Computed values

1. CInNb₂ MAX phase, +0.75% (112̄0) biaxial strain: DFT (r2SCAN) density of states within about 0.2 eV of the Fermi energy 0.442 states/eV per atom, strain energy 1.784 meV atom⁻¹, direction-averaged in-plane stress σ_ip (positive for tension) 2.524 GPa
2. ordered W₀.₆Mo₀.₄ (Fmmm): SCAN density of states within about 0.2 eV of the Fermi energy 0.487 states/eV per atom
3. Fe₃Pd₄Pt (I4/mmm): DFT (r2SCAN) density of states within about 0.2 eV of the Fermi energy 0.494 states/eV per atom, spin polarization near the Fermi level -64.57 %, highest spin moment of any atom 3.390 μB
4. Ga₃Ni₂ (P3̄m1): DFT (r2SCAN) density of states within about 0.2 eV of the Fermi energy 0.266 states/eV per atom
5. ordered Ca₀.₅Sr₀.₅NbO₃ (Pmm2): DFT-PBE density of states within about 0.2 eV of the Fermi energy 0.265 states/eV per atom
6. MoRe (P3m1), 16 GPa: DFT-PBE density of states within about 0.2 eV of the Fermi energy 1.093 states/eV per atom, average Fermi velocity 3.842 10⁵ m/s
7. AgIn₃Ni (P3m1), +1% biaxial strain parallel to (101̄0), zero out-of-plane strain: DFT-PBE density of states within about 0.2 eV of the Fermi energy 0.299 states/eV per atom, strain energy 1.899 meV atom⁻¹, direction-averaged in-plane stress σ_ip (positive for tension) 1.476 GPa
8. CSi₃Sn₄ (P3m1): DFT-PBEsol density of states within about 0.2 eV of the Fermi energy 0.293 states/eV per atom
9. B19 IrMo, uniaxial [010] strain of +2%: DFT (r2SCAN) density of states within about 0.2 eV of the Fermi energy 0.665 states/eV per atom, average Fermi velocity 5.753 10⁵ m/s, strain energy 9.696 meV atom⁻¹, stress along the uniaxial loading direction (positive for tension) 10.14 GPa
10. Si₆Ta₂Ti (C222), -3% strain along [010], no Poisson relaxation: DFT-PBE density of states within about 0.2 eV of the Fermi energy 0.232 states/eV per atom, strain energy 16.07 meV atom⁻¹, stress along the uniaxial loading direction (positive for tension) -12.22 GPa
11. B2 HfRu (Pm-3m): DFT-PBE density of states within about 0.2 eV of the Fermi energy 0.215 states/eV per atom, average Fermi velocity 6.681 10⁵ m/s, free-carrier plasma energy averaged over all directions 4.457 eV, ρ_0λ averaged over transport directions 20.35 10⁻¹⁶ Ω m²
12. CNTa₂ (P3m1): DFT (LDA) density of states within about 0.2 eV of the Fermi energy 0.592 states/eV per atom
13. BN₃Sc₂ (P3̄m1): DFT-PBEsol density of states within about 0.2 eV of the Fermi energy 0.015 states/eV per atom
14. HfNbSe₄ (P2/m), 2 GPa: PBE+D3(BJ) density of states within about 0.2 eV of the Fermi energy 0.421 states/eV per atom
15. perovskite-type BLaRh₃, +2.25% strain along [001], no Poisson relaxation: DFT-PBE density of states within about 0.2 eV of the Fermi energy 0.738 states/eV per atom
16. AuC₂Sc (P4/nmm): DFT (r2SCAN) density of states within about 0.2 eV of the Fermi energy 0.332 states/eV per atom